Crystal, Symmetry, Method, Result
AsMnNiO5, C2/c, r²SCAN+U, calculated VBM–CBM gap 1.04 eV
intermetallic Mn2NbSn, P4_2/mmc, r2SCAN meta-GGA, largest site-resolved magnetic moment 3.63 μ_B; μ_0M_s 0.00 T; magnitude of the spin polarization at the Fermi level 0.0 %; energy of the lowest non-ferromagnetic order relative to the ferromagnetic state -49 meV per magnetic atom